tricarbonyl(1,3-cyclohexadiene)ruthenium adsorbed on amorphous SiO2 with 4.1 Si-CH3 per nm² (coverage 0.69 per nm², intact) was studied in r2SCAN+rVV10 (remark: one small patch, and a learned potential made the glass), where its net Bader charge of the adsorbate equals 0.00 e and its adsorption-induced vacuum level shift equals -0.08 eV.
Within rev-vdW-DF2, CH2 adsorbed on Ru(10-15) is found to have a net Bader charge of the adsorbate of -0.45 e, a work-function difference between the surface with and without the adsorbate, one adsorbate per 1.35 nm² of -0.12 eV and a highest harmonic wavenumber of the adsorbate of 2957 cm^-1.
AlH3(NMe3) adsorbed on Ir(111), with a quarter layer of O in fcc hollows (2×2) (molecularly adsorbed at 0.98 per nm²) was studied in r2SCAN+rVV10 (remark: at best metastable, as a reacted form is lower in r2SCAN+rVV10), where its net Bader charge of the adsorbate equals 0.11 e and its Δφ upon adsorption equals 0.67 eV.
EtI adsorbed on amorphous HfO2 with 6.7 OH per nm² (molecularly adsorbed at 0.84 per nm²) was studied in r2SCAN+rVV10 (remark: one small patch, and a learned potential made the glass), where its net Bader charge of the adsorbate equals 0.03 e and its adsorption-induced vacuum level shift equals -0.15 eV.
SiH2OH adsorbed on Mo(321) was studied in rev-vdW-DF2, where its net Bader charge of the adsorbate equals -0.59 e, its work-function difference between the surface with and without the adsorbate, one adsorbate per 1.11 nm² equals 0.19 eV and its highest harmonic wavenumber of the adsorbate equals 3652 cm^-1.
adsorbed SiCl on Rh(211) was studied in rev-vdW-DF2, where its net Bader charge of the adsorbate equals 0.56 e, its work-function difference between the surface with and without the adsorbate, one adsorbate per 1.07 nm² equals 0.17 eV and its highest harmonic wavenumber of the adsorbate equals 527 cm^-1.